Formula & Method & d_min(C–Ta), adsorbate C to surface Ta [Å] & d_min(C–N), adsorbate C to surface N [Å] & Maximum C-C bond length within the adsorbate [Å] & Length of the longest C-H bond within the adsorbed species [Å] \\
\hline
CH2C(C)CH adsorbate on an ε-TaN(10-11) slab with N termination & rev-vdW-DF2 & 2.13 & 1.40 & 1.49 & 1.10 \\